Computed values

With LDA, we obtain for the point defect Li_{Zn} in ZrZnInAl (Pmmm) (1 out of 8) (remark: doubtful: it includes the strain energy of another functional's geometry) a ΔE_sub of 0.0 eV.
With r2SCAN, we obtain for the point defect Sb_{Cu} in stannite Cu2ZnSiTe4 (I-42m) (1 out of 8) a ΔE_sub of 3.4 eV.
Calculations on the point defect Sn_{Ni} in hexagonal nickel nitride (1 out of 18) with HSE06 (remark: doubtful: it includes the strain energy of another functional's geometry) yield a ΔE_sub of 0.8 eV.
With PBEsol, we obtain for the point defect S_{Se} in Sc4BiTe2Se (P2/m) (1 out of 4) a ΔE_sub of -0.6 eV.